First-principles data

formula; case; method; remark; Hf 4f7/2 BE shift, initial-state part (reference: Hf bonded to 4 Cl in gas-phase HfCl4) [eV]
clean (0001) surface of hexagonal La2O3; Hf atom (bonded to 4 Cl, and to O of the surface) of intact adsorbed HfCl4, coverage 0.83 per nm²; r2SCAN ΔSCF on r2SCAN+rVV10 geometries; "not checked against measurements; less sure for a transition metal in a compound"; -1.57